First-principles data

compound & system & functional & remark & work function [eV] \\
\hline
SrPbPI & 2D sheet, parallel bilayer, Pb-on-Sr stacking & rev-vdW-DF2 & doubtful & 6.2 \\